Calculated properties

compound & symmetry & theory & remark & E$_f$ [eV atom⁻¹] \\
\hline
GeBi$_2$Se$_2$Te$_2$ & R$\bar{3}$m & vdW-DF-cx & doubtful: it includes the strain energy of another functional's geometry & -0.06 \\